1. Sn atom dissolved interstitially in amorphous Ta3N5, q = +2, average of the lowest-energy sites of the cells: r2SCAN (remark: a learned potential made the glass) Bader charge of Sn 1.35 e, net spin moment 0.0 μB
2. cubic NiSi2 (Fm-3m), vacancy-mediated Sn diffusion, on the Si sublattice, in a pair with one Si vacancy: r2SCAN Bader charge of Sn (in the lowest state) 0.60 e, magnetic moment of Sn (in the lowest state) 0 μB, relaxation volume (in the lowest state) 0.8 Å³, shortest Sn-Ni distance (in the lowest state) 2.41 Å, shortest Sn-Si distance (in the lowest state) 2.78 Å
3. Sn-for-Zr substitution in amorphous ZrB2, unweighted average over sites: r2SCAN (remark: a learned potential made the glass) Bader charge of Sn 0.38 e, Bader volume of Sn 18.6 Å³, magnetic moment of Sn 0 μB, distance from Sn to its nearest atom 2.40 Å
4. orthorhombic MoN (Pnma), interstitial Sn (Sn_i) diffusion, b < c < a: r2SCAN Bader charge of Sn (in the lowest state) 1.50 e, magnetic moment of Sn (in the lowest state) 0 μB, relaxation volume (in the lowest state) 29.7 Å³, shortest Sn-N distance (in the lowest state) 2.20 Å, shortest Sn-Mo distance (in the lowest state) 2.76 Å
5. monoclinic HfO2 (P21/c), Sn on Hf's site next to interstitial N, charge +1, atom: Sn with 7 O at 2.02 to 2.38 Å, part of the defect: r2SCAN Bader charge of Sn (ground state) 2.55 e
6. tetragonal Ti2CN (I41/amd), interstitial Sn (Sn_i) diffusion, ordered alloy: r2SCAN Bader charge of Sn (at the transition state) 1.23 e, magnetic moment of Sn (at the transition state) 0 μB, relaxation volume (at the transition state) 32.5 Å³, shortest Sn-N distance (at the transition state) 1.95 Å, shortest Sn-C distance (at the transition state) 1.98 Å, shortest Sn-Ti distance (at the transition state) 2.31 Å
7. hexagonal MoP (P-6m2), vacancy-mediated Sn diffusion, on the Mo sublattice, in a pair with one Mo vacancy: r2SCAN (remark: a structure wasn't relaxed in its final electronic state) Bader charge of Sn (at the transition state) 0.90 e, magnetic moment of Sn (at the transition state) 0.01 μB, relaxation volume (at the transition state) 15.8 Å³, shortest Sn-P distance (at the transition state) 2.55 Å, shortest Sn-Mo distance (at the transition state) 2.94 Å
8. hexagonal Pd2Si (P-62m), Sn at the Si position, lowest-energy inequivalent site: r2SCAN Bader charge of Sn 0.76 e, magnetic moment of Sn 0 μB, relaxation volume 9.8 Å³, shortest Sn-Pd distance 2.57 Å
9. an extra Sn atom in amorphous HfO2, charge +2, mean over cells' lowest sites: r2SCAN (remark: a learned potential made the glass) Bader charge of Sn 1.42 e, net spin moment 0.0 μB
10. hexagonal NbN (P-6m2), interstitial Sn (Sn_i) diffusion: r2SCAN Bader charge of Sn (at the transition state) 0.39 e, magnetic moment of Sn (at the transition state) 0 μB, relaxation volume (at the transition state) 30.0 Å³, shortest Sn-N distance (at the transition state) 2.00 Å, shortest Sn-Nb distance (at the transition state) 2.39 Å